crystal	symmetry	system	method	result
SnGe3	P3m1	-3% uniaxial strain along [11-20], other dimensions held	r2SCAN	mean distance to the nearest neighbour 2.490 Å; shortest distance from Sn to its first shell of neighbours 2.566 Å; longest distance from Sn to its first shell of neighbours 2.645 Å
LuCo2Ge2	I4/mmm	+3% uniaxial strain along [001], other dimensions held	r2SCAN	mean distance to the nearest neighbour 2.461 Å; shortest distance from Ge to its first shell of neighbours 2.318 Å; longest distance from Ge to its first shell of neighbours 2.607 Å
delafossite PdCoO2	R-3m	+1.6% biaxial strain in the (10-10) plane, other dimensions held	r2SCAN	mean distance to the nearest neighbour 1.937 Å; shortest distance from O to its first shell of neighbours 1.904 Å; longest distance from O to its first shell of neighbours 2.035 Å
Rb3TeF	Pm-3m	+3% biaxial strain in the (001) plane, other dimensions held	HSE06	mean distance to the nearest neighbour 3.052 Å; shortest distance from Te to its first shell of neighbours 3.986 Å; longest distance from Te to its first shell of neighbours 4.045 Å
MgZn4S4Se	R3m	on the lattice of CdZn4S4Se	r2SCAN	mean distance to the nearest neighbour 2.383 Å; mean distance from the Mg site to its 4 nearest neighbours 2.490 Å
wurtzite ZnO	P63mc	+1.8% shear strain between [1-100] and [11-20]	r2SCAN	mean distance to the nearest neighbour 1.974 Å; shortest distance from Zn to its first shell of neighbours 1.974 Å; longest distance from Zn to its first shell of neighbours 1.981 Å
RhPdCuAl	F-43m	+3% biaxial strain in the (111) plane, other dimensions held	r2SCAN	mean distance to the nearest neighbour 2.574 Å; shortest distance from Cu to its first shell of neighbours 2.587 Å; longest distance from Cu to its first shell of neighbours 2.645 Å
Sc2Sn	P6_3/mmc	on the lattice of Ti2Sn	r2SCAN	mean distance to the nearest neighbour 2.757 Å; mean distance from the Sc site to its first shell of neighbours 2.988 Å
SnSTe	P-6m2	on the lattice of TiSTe	rVV10	mean distance to the nearest neighbour 2.862 Å; mean distance from the Sn site to its 6 nearest neighbours 2.862 Å
Ge13C	I-4m2	+2% biaxial strain in the (001) plane, other dimensions held	r2SCAN	mean distance to the nearest neighbour 2.412 Å; shortest distance from C to its first shell of neighbours 2.244 Å; longest distance from C to its first shell of neighbours 2.244 Å
TaRu2Si	P4/mmm	on the lattice of WRu2Si	r2SCAN	mean distance to the nearest neighbour 2.543 Å; mean distance from the Ta site to its 12 nearest neighbours 2.788 Å
Al5Ga	Cmmm	on the lattice of Al5Si	r2SCAN	mean distance to the nearest neighbour 2.771 Å; mean distance from the Ga site to its 12 nearest neighbours 2.802 Å
Co2LiSn	Fm-3m	on the lattice of Co2FeSn	r2SCAN	mean distance to the nearest neighbour 2.582 Å; mean distance from the Li site to its 8 nearest neighbours 2.582 Å
HfNbN2	P-3m1	on the lattice of HfZrN2	r2SCAN	mean distance to the nearest neighbour 2.265 Å; mean distance from the Nb site to its 6 nearest neighbours 2.276 Å
1T-PdSe2	P-3m1	+1.5% shear strain between [0001] and [1-100]	r2SCAN	mean distance to the nearest neighbour 2.527 Å; shortest distance from Pd to its first shell of neighbours 2.527 Å; longest distance from Pd to its first shell of neighbours 2.528 Å
Bi2Ga2AlSb5	R3m	on the lattice of In2Ga2AlSb5	r2SCAN	mean distance to the nearest neighbour 2.786 Å; mean distance from the Bi site to its 4 nearest neighbours 3.046 Å